Task: estimate the rev-vdW-DF2 result for tetragonal YBiSe (space group P4/nmm) (remark: doubtful).
Answer: DOS near EF (about ±0.2 eV) 0.052 states/eV per atom